First-principles data

Compound  Case  Method  Remark  Result
reaction cyclo[C(CHCH2)CHCHCHCH]* → cyclo[C(CCH2)CHCHCHCH]* + H* on Ni-terminated δ-Ni2Si(100) (axes b < a < c) precovered with 15.3 Si per nm²  surface cell area 1.05 nm²  RPBE//rev-vdW-DF2  the surface itself rearranges; the barrier may be too high, as the path starts above the reactants' lowest state  reverse barrier height, E<sub>b</sub>,rev, from products at infinite separation on the surface 1.33 eV
reaction SiCl4* → SiCl3* + Cl* on Si-terminated PtSi(011) (axes b < a < c) precovered with 5.1 Cl per nm²  surface cell area 1.58 nm²  rev-vdW-DF2  this method missed its lab check on clean surfaces' barriers; the surface itself rearranges; the layer rearranges into a higher form than its reference, and a lower one may exist; the barrier may be too high, as the path starts above the reactants' lowest state  reverse barrier height, E<sub>b</sub>,rev, from products at infinite separation on the surface 0.70 eV
Si<sub>3</sub>H<sub>8</sub>* dissociation to SiH<sub>3</sub>SiH<sub>2</sub>SiH<sub>2</sub>* + H* on the (110) face of Si-terminated Mo<sub>3</sub>Si carrying 3.7 PF<sub>3</sub> per nm²  surface cell area 1.35 nm²  RPBE//rev-vdW-DF2  the layer rearranges into a higher form than its reference, and a lower one may exist  reverse barrier height, E<sub>b</sub>,rev, from products at infinite separation on the surface 0.39 eV; transition-state energy relative to the gas-phase reactant 0.68 eV; TS energy shift, covered minus clean surface, gas-referenced 1.46 eV
the reaction Al(CH3)3* → Al(CH3)2* + CH3* on Al-terminated RuAl(100) precovered with 11.2 CO per nm²  1.07 nm² cell  optB88-vdW//rev-vdW-DF2  the same calculation in rev-vdW-DF2 missed its lab check on clean surfaces' barriers; the layer rearranges into a higher form than its reference, and a lower one may exist; an adsorbed state may be short-lived; the surface itself rearranges; the path may rise further; only an estimate, as no saddle converged  reverse barrier height, E<sub>b</sub>,rev, from products at infinite separation on the surface 2.38 eV
the reaction Si3H8* → SiH3SiH2SiH2* + H* on Si-terminated MnP-type RhSi(011) (axes b < a < c) precovered with 4.4 CH2CHCH2 per nm²  1.58 nm² cell  optB88-vdW//rev-vdW-DF2  the same calculation in rev-vdW-DF2 missed its lab check on clean surfaces' barriers; a bond is so stretched that an adsorbate may be little more than its pieces; the layer rearranges into a higher form than its reference, and a lower one may exist  reverse barrier height, E<sub>b</sub>,rev, from products at infinite separation on the surface 2.59 eV
H loss from adsorbed SiH<sub>2</sub>Cl<sub>2</sub> to give SiHCl<sub>2</sub>* and H* on the Co/Si termination of CoSi(100) after preadsorption of 8.5 Cl atoms nm⁻²  surface cell area 1.17 nm²  rev-vdW-DF2  this method missed its lab check on clean surfaces' barriers; the surface itself rearranges; getting through the layer probably has a higher barrier  reverse barrier height, E<sub>b</sub>,rev, from products at infinite separation on the surface 0.01 eV
reaction H2* + I* → HI* + H* on Al-terminated Al3Ta(110) precovered with 6.5 I per nm²  surface cell area 1.4 nm²  rev-vdW-DF2  this method missed its lab check on clean surfaces' barriers; the surface itself rearranges; the layer rearranges into a lower form than its reference; the layer has a lower arrangement that the search missed; the layer rearranges into a higher form than its reference, and a lower one may exist; only an estimate, as no saddle converged  reverse barrier height, E<sub>b</sub>,rev, from products at infinite separation on the surface 1.11 eV
HCOOH* → CHOH* + O* on Cp-precovered Ru(0001) (1.3 Cp/nm²)  surface cell area 1.59 nm²  optB88-vdW//rev-vdW-DF2  the same calculation in rev-vdW-DF2 missed its lab check on clean surfaces' barriers; an adsorbed state may be short-lived  reverse barrier height, E<sub>b</sub>,rev, from products at infinite separation on the surface 1.36 eV
the reaction SiH3CH3* → SiH2CH3* + H* on Si-terminated tetragonal MoSi2(112) precovered with 6.5 Br per nm²  1.24 nm² cell  RPBE//rev-vdW-DF2  the surface itself rearranges; the layer rearranges into a higher form than its reference, and a lower one may exist; the layer has a lower arrangement that the search missed  reverse barrier height, E<sub>b</sub>,rev, from products at infinite separation on the surface 1.29 eV
CO decomposition (CO* → C* + O*) on Ni/Si-terminated NiSi(111) predosed with 8.6 CO per nm²  surface cell area 1.16 nm²  optB88-vdW//rev-vdW-DF2  the same calculation in rev-vdW-DF2 missed its lab check on clean surfaces' barriers; the surface itself rearranges; the layer rearranges into a higher form than its reference, and a lower one may exist; the barrier may be far too high, as the path may not begin at the reactant's lowest pose  reverse barrier height, E<sub>b</sub>,rev, from products at infinite separation on the surface 2.67 eV
CH<sub>3</sub>OH* → CH<sub>3</sub>* + OH* on the Mo(110) surface with 1.7 PhEt nm⁻² preadsorbed  1.75 nm² cell, PhEt: ethylbenzene  RPBE//rev-vdW-DF2  the search may have missed a lower arrangement of the layer  reverse barrier height, E<sub>b</sub>,rev, from products at infinite separation on the surface 2.54 eV; transition-state energy relative to the gas-phase reactant 1.22 eV
dissociation of adsorbed CH<sub>3</sub>OH into adsorbed CH<sub>2</sub>OH and H on O-precovered Rh(111) (11.9 O atoms per nm²)  surface cell area 1.01 nm²  rev-vdW-DF2  this method missed its lab check on clean surfaces' barriers; the layer rearranges into a higher form than its reference, and a lower one may exist; the barrier may be too high, as the path starts above the reactants' lowest state  reverse barrier height, E<sub>b</sub>,rev, from products at infinite separation on the surface 0.27 eV
elementary step HCl* → Cl* + H* on the Si-terminated IrSi(011) surface in the b < a < c axis setting, bearing 10.2 pre-adsorbed P per nm²  surface cell area 1.57 nm²  r2SCAN+rVV10//rev-vdW-DF2  the same calculation in rev-vdW-DF2 missed its lab check on clean surfaces' barriers; the surface itself rearranges; the layer rearranges into a higher form than its reference, and a lower one may exist; an adsorbed state may be short-lived  reverse barrier height, E<sub>b</sub>,rev, from products at infinite separation on the surface 0.84 eV
surface reaction AlH(CH<sub>3</sub>)<sub>2</sub>(ads) → Al(CH<sub>3</sub>)<sub>2</sub>(ads) + H(ads) on Al/Ni-terminated NiAl(110) with 22.4 Ni adatoms per nm²  surface cell area 0.94 nm²  RPBE//rev-vdW-DF2  an adsorbed state may be short-lived  reverse barrier height, E<sub>b</sub>,rev, from products at infinite separation on the surface 0.32 eV
the reaction H2* → 2 H* on Al-terminated γ-TiAl(110) precovered with 4.4 N(CH3)2 per nm²  1.37 nm² cell  RPBE//rev-vdW-DF2  the saddle is mainly another motion than the bond's breaking  reverse barrier height, E<sub>b</sub>,rev, from products at infinite separation on the surface 2.09 eV; transition-state energy relative to the gas-phase reactant 0.89 eV
SiH<sub>3</sub>CH<sub>3</sub>* → CH<sub>3</sub>* + SiH<sub>3</sub>* on silicon-terminated C54-TiSi<sub>2</sub>(111) with 4.4 preadsorbed CH<sub>3</sub>CH(CH<sub>3</sub>)O/nm²  surface cell area 1.36 nm²  optB88-vdW//rev-vdW-DF2  the same calculation in rev-vdW-DF2 missed its lab check on clean surfaces' barriers; the surface itself rearranges; the layer rearranges into a higher form than its reference, and a lower one may exist; an adsorbed state may be short-lived; the layer has a lower arrangement that the search missed; counts from the reactant's rearranged layer; the top may be too high, as its layer is in a higher form than the reactant's; the search may have missed a lower arrangement of the layer  reverse barrier height, E<sub>b</sub>,rev, from products at infinite separation on the surface 1.03 eV
elementary step Si<sub>2</sub>H<sub>6</sub>(ads) → SiH<sub>3</sub>SiH<sub>2</sub>(ads) + H(ads) on CsCl-structured RuSi(110) terminated by both Ru and Si, at PF<sub>3</sub> precoverage of 3.1 nm⁻²  surface cell area 0.97 nm²  r2SCAN+rVV10//rev-vdW-DF2  the same calculation in rev-vdW-DF2 missed its lab check on clean surfaces' barriers; an adsorbate has partly split  reverse barrier height, E<sub>b</sub>,rev, from products at infinite separation on the surface 0.99 eV
reaction C2* → 2 C* on Al/Co-terminated CoAl(110) precovered with 14.3 Al per nm²  surface cell area 0.91 nm²  r2SCAN+rVV10//rev-vdW-DF2  the same calculation in rev-vdW-DF2 missed its lab check on clean surfaces' barriers; the surface itself rearranges; the barrier may be too high, as the path starts above the reactants' lowest state; the slab's lower magnetic state isn't used  reverse barrier height, E<sub>b</sub>,rev, from products at infinite separation on the surface 1.81 eV
dissociation of adsorbed HI into adsorbed H and I on the Si-terminated (112) surface of tetragonal WSi<sub>2</sub> at an initial chlorine coverage of 4.8 atoms/nm²  surface cell area 1.24 nm²  rev-vdW-DF2  this method missed its lab check on clean surfaces' barriers; the surface itself rearranges; the layer rearranges into a higher form than its reference, and a lower one may exist  reverse barrier height, E<sub>b</sub>,rev, from products at infinite separation on the surface 1.27 eV
Si<sub>3</sub>H<sub>8</sub>* → SiH<sub>3</sub>SiH<sub>2</sub>* + SiH<sub>3</sub>* on Si-terminated TaSi<sub>2</sub>(10-12) with 3.9 N(CH<sub>3</sub>)<sub>2</sub> nm⁻² preadsorbed  surface cell area 1.53 nm²  rev-vdW-DF2  this method missed its lab check on clean surfaces' barriers; the surface itself rearranges; an adsorbed state may be short-lived; the layer rearranges into a higher form than its reference, and a lower one may exist; only an estimate, as no saddle converged  reverse barrier height, E<sub>b</sub>,rev, from products at infinite separation on the surface 2.06 eV
loss of one O atom from adsorbed N<sub>2</sub>O to the Ir(111) surface, leaving N<sub>2</sub>* and O*, at a CH<sub>2</sub>CHCH<sub>2</sub> precoverage of 2.9 per nm²  surface cell area 1.03 nm²  RPBE//rev-vdW-DF2  -  reverse barrier height, E<sub>b</sub>,rev, from products at infinite separation on the surface 1.96 eV; transition-state energy relative to the gas-phase reactant 0.31 eV; TS energy shift, covered minus clean surface, gas-referenced 0.01 eV
SiH<sub>2</sub>I<sub>2</sub>* dissociation to SiHI<sub>2</sub>* + H* on the (111) face of Si-terminated CoSi<sub>2</sub> carrying 3.6 CO per nm²  surface cell area 1.12 nm²  RPBE//rev-vdW-DF2  -  reverse barrier height, E<sub>b</sub>,rev, from products at infinite separation on the surface 1.00 eV; transition-state energy relative to the gas-phase reactant 1.05 eV
reaction SiH3CH3* → CH3* + SiH3* on Si-terminated NbSi2(10-12) precovered with 7.8 CH3 per nm²  surface cell area 1.53 nm²  r2SCAN+rVV10//rev-vdW-DF2  the same calculation in rev-vdW-DF2 missed its lab check on clean surfaces' barriers; the surface itself rearranges; the layer rearranges into a higher form than its reference, and a lower one may exist; the barrier may be far too high, as the path may not begin at the reactant's lowest pose; may include a further rebuilding of the surface; only an estimate, as no saddle converged  reverse barrier height, E<sub>b</sub>,rev, from products at infinite separation on the surface 0.91 eV
dissociation of adsorbed AlH(CH<sub>3</sub>)<sub>2</sub> into adsorbed AlH(CH<sub>3</sub>) and CH<sub>3</sub> on mixed Al/Ir-terminated IrAl(110) precovered with 3.9 aluminum atoms per nm²  surface cell area 1.02 nm²  rev-vdW-DF2  this method missed its lab check on clean surfaces' barriers; an adsorbed state may be short-lived; the saddle is mainly another motion than the bond's breaking  reverse barrier height, E<sub>b</sub>,rev, from products at infinite separation on the surface 1.87 eV
reaction H2* → 2 H* on Al/Sc-terminated Al3Sc(111) precovered with 16.4 Al per nm²  surface cell area 1.16 nm²  optB88-vdW//rev-vdW-DF2  the same calculation in rev-vdW-DF2 missed its lab check on clean surfaces' barriers; the surface itself rearranges  reverse barrier height, E<sub>b</sub>,rev, from products at infinite separation on the surface 1.72 eV
reaction Al(CH3)* → Al* + CH3* on Al-terminated Al3Ti(110) precovered with 10.7 C per nm²  surface cell area 1.4 nm²  r2SCAN+rVV10//rev-vdW-DF2  the same calculation in rev-vdW-DF2 missed its lab check on clean surfaces' barriers; the surface itself rearranges; the layer rearranges into a lower form than its reference; the layer has a lower arrangement that the search missed; the saddle has no imaginary mode on a rigid slab; may include a further rebuilding of the surface  reverse barrier height, E<sub>b</sub>,rev, from products at infinite separation on the surface 0.83 eV
the reaction Si3H8* → SiH3SiHSiH3* + H* on Si-terminated NiSi2(111) precovered with 15.6 Ni per nm²  1.15 nm² cell  RPBE//rev-vdW-DF2  the surface itself rearranges; an adsorbate has partly split; an adsorbed state may be short-lived; the barrier may be far too high, as the path may not begin at the reactant's lowest pose  reverse barrier height, E<sub>b</sub>,rev, from products at infinite separation on the surface 0.04 eV